At the r2SCAN level, the (112̄0) Al₃As₂Sb surface [P3m1, no. 156] (8.3 Å film) shows a CBM depth below vacuum of 4.12 eV.